Simulation summary

Formula & Symmetry & Method & Shear modulus [GPa] & Young's modulus [GPa] \\
\hline
MgScZr$_2$N$_4$ & I-4m2 & DFT (r2SCAN) & 167 & 401 \\
La2ThO & P4/nmm & r2SCAN+rVV10 & 40 & 97 \\
PaNTe & P4/nmm & r2SCAN+D4 & 41 & 96 \\
FeAsSe & P21/c & r2SCAN+rVV10 & 111 & 263 \\